{"compound": "Sc2O2Se", "space_group": "I4/mmm", "method": "r2SCAN meta-GGA", "C11 [GPa]": 249, "C12 [GPa]": 61.6, "C13 [GPa]": 40.2, "C33 [GPa]": 189, "C44 [GPa]": 3.0, "C66 [GPa]": 84.4}